DD-RSH-CAM gives nickel at an interstitial site (Ni(i)) in zinc-blende SiC (remark: a lower state may be missing; this method missed its lab check on levels) an emission linewidth at 300 K for hole capture by the 0 charge state of 0.49 eV.
DD-RSH-CAM predicts that aluminum-site sodium (Na(Al)) in α-Al2O3 (space group No. 167) has an emission FWHM at 300 K for electron capture in charge state -1 of 0.93 eV.
HSE06 gives hydrogen at an interstitial site (H(i)) in 2H-WSe2 (space group No. 194) (remark: not checked against measurements) an emission linewidth at 300 K for hole capture by the 0 charge state of 0.37 eV.
DD-RSH-CAM gives a substitutional vanadium impurity in cubic diamond (C) (remark: this method missed its lab check on levels) an emission linewidth at 300 K for hole capture by the -1 charge state of 0.23 eV.
DD-RSH-CAM gives F on O's site in ferroelectric LiNbO3 (space group R3c) (remark: this method missed its lab check on levels) an emission linewidth at 300 K for hole capture by the 0 charge state of 0.77 eV.
HSE06 predicts that copper at an interstitial site (Cu(i)) in orthorhombic ZrO2 (space group No. 29) (remark: a lower state may be missing; the carriers may be the host's own; this method missed its lab check on levels) has an emission FWHM at 300 K for electron capture in charge state +2 of 0.74 eV.
DD-RSH-CAM gives scandium-site tantalum (Ta(Sc)) in monoclinic ordered Sc0.125Al0.875N (space group No. 8) (ordered alloy) an emission linewidth at 300 K for hole capture by the +1 charge state of 0.68 eV.
DD-RSH-CAM gives silicon-site molybdenum (Mo(Si)) in sinoite (Si2ON2) an emission FWHM at 300 K for electron capture in charge state +1 of 0.81 eV.
DD-RSH-CAM predicts that fluorine-site carbon (C(F)) in rhombohedral AlF3 has an emission linewidth at 300 K for hole capture by the 0 charge state of 1.06 eV.
DD-RSH-CAM predicts that barium-site cobalt (Co(Ba)) in tetragonal perovskite BaTiO3 (remark: the perfect host is probably unstable at 0 K; this method missed its lab check on levels) has an emission FWHM at 300 K for electron capture in charge state +1 of 0.74 eV.
DD-RSH-CAM gives aluminum-site hafnium (Hf(Al)) in monoclinic YAl3N4 (space group No. 8) (ordered compound, not a random alloy, Wyckoff site 2a, 4 × N at d_avg = 1.95 Å) (remark: this method missed its lab check on levels) an emission linewidth at 300 K for hole capture by the 0 charge state of 0.63 eV.
HSE06 predicts that titanium-site rhenium (Re(Ti)) in anatase (TiO2) has an emission linewidth at 300 K for hole capture by the +2 charge state of 0.70 eV.